Computed values

Calculations on ThCr2Si2-type BaPd2As2 (I4/mmm) with r2SCAN+rVV10 yield a formation energy from the elements of -0.84 eV atom⁻¹. With optB86b-vdW, we obtain for RbCuZrSe$_{3}$ (Cmcm, No. 63) an atomic volume of 24.9 Å³/atom.